| formula | space group | method | mean atomic volume [Å3/atom] |
|---|---|---|---|
| Fe7Pt | Cmmm | EAM (force field) | 11.8 |